Rb2UO2Cl4·2H2O (P-1) was studied in r2SCAN, where its electron DOS effective mass equals 39 m0, its electron effective density of states (Nc) at room temperature equals 6e+21 cm^-3, its energy separation to the next conduction band equals 0.15 eV, its mh equals 4.3 m0, its valence band DOS mass equals 4.5 m0 and its valence band effective density of states Nv at room temperature equals 2.4e+20 cm^-3.